DFT results

Al3NbO6 [R-3m] by r2SCAN meta-GGA => V/N 9.6 Å^3/atom
CMo₂NNb₆ [Fm3̄m, No. 225] by r2SCAN meta-GGA => calculated electronic band gap 0.00 eV
(1 0 0) antimony dioxide surface [Cc, No. 9] by r2SCAN meta-GGA => surface formation energy 0.26 J/m2
Fe5Pt2 [R-3m] by r2SCAN meta-GGA => formation energy -0.19 eV atom⁻¹
Bi₂Se [P3̄m1, No. 164], start: HSE06 by G₀W₀@HSE06 with spin-orbit coupling => G0W0 class margin 0.16 eV
Cu6RuO8 [P-1] by r2SCAN meta-GGA => formation energy -0.79 eV atom⁻¹
Cu2HfS3 [Pnma], no spin by r2SCAN+rVV10 => V/N 17.8 Å^3/atom
As₂Hf₄O₁₇Sc₂Sr₇V₂ [I4/mmm, No. 139] by r2SCAN meta-GGA => rigidity modulus 79 GPa, elastic modulus (E) 197 GPa
NaBi2 [C2/m] by r2SCAN+rVV10 => bulk modulus B 23 GPa
potassium trichloridocuprate(II) [P4₂/mbc, No. 135] by r2SCAN+U => maximum altermagnetic splitting ΔE_max 0.08 eV, average altermagnetic spin splitting 0.010 eV, energy by which the lowest altermagnetic ordering is favored over its best non-AM competitor 0.0 meV per magnetic atom
O₄SiTa [C2, No. 5] by r2SCAN meta-GGA => formation energy -2.87 eV atom⁻¹
HfZr2C [I4/mmm] by r2SCAN meta-GGA => calculated electronic band gap 0.00 eV